DFT results

Compound & Symmetry & Case & Method & Magnetic moment on the V atom [μ_B] & Defect relaxation volume [Å³] & Closest V-Al contact [Å] & Closest V-Ti contact [Å] \\
\hline
Ti2AlN & P63/mmc & interstitial V & r2SCAN & 1.80 & 12.8 & 2.31 & 2.54 \\